| Crystal | System | Theory | Result |
|---|---|---|---|
| activated complex through which TaH<sub>2</sub>I<sub>3</sub> and SiH<sub>4</sub> exchange ligands in the gas phase to form TaH<sub>3</sub>I<sub>2</sub> and SiH<sub>3</sub>I | singlet reaction channel | ωB97X-D3(BJ) | length of the breaking Ta–I bond 2.83 Å; Ta-I Mayer bond order (breaking bond) 0.63; length of the breaking Si–H bond 1.68 Å; Si-H Mayer bond order (breaking bond) 0.44; bond-forming Ta···H distance 1.85 Å; Mayer bond order of the incipient Ta···H bond 0.44 |
| the transition state of the gas-phase protolysis Ta(NH2)I4 + NH3 → Ta(NH2)2I3 + HI | singlet path, step 2 of 2 | ωB97X-D3(BJ) | Ta–I separation for the bond that undergoes scission in the reaction 4.39 Å; Mayer bond order for the tantalum–iodine bond that undergoes cleavage in the reaction 0.06; H–N separation for the bond that undergoes scission in the reaction 1.48 Å; Mayer bond order for the hydrogen–nitrogen bond that undergoes cleavage in the reaction 0.26; Ta-N bond distance (bond that forms during the reaction) 2.07 Å; MBO(Ta–N) for the bond formed during the reaction 0.91 |